Crystal  Symmetry  System  Method  Remark  Result
beta-silicon nitride  P6_3/m  S substituting for N, 2c (on the threefold axis) N site, charge -1  r2SCAN meta-GGA  -  distance from S to Si (the nearest Si) 2.03 Å; stretching force constant between S and Si (the nearest Si) 17.1 eV/Å²; distance from S to Si (the 2nd nearest Si) 2.05 Å; stretching force constant between S and Si (the 2nd nearest Si) 16.0 eV/Å²; distance from S to Si (the 3rd nearest Si) 3.08 Å; stretching force constant between S and Si (the 3rd nearest Si) 0.9 eV/Å²
zinc-blende Ge0.5Si0.5  F-43m  S substituting for Ge, ordered model, neutral  r2SCAN meta-GGA  rough, as its electronic state depends on the k-points  distance from S to Si (the nearest Si) 2.39 Å; distance from S to Si (the 2nd to 4th nearest Si) 2.52 Å